## Ca1 La1 N1 S1 [R3m, no. 160]
r2SCAN meta-GGA results
computed band gap: 2.25 eV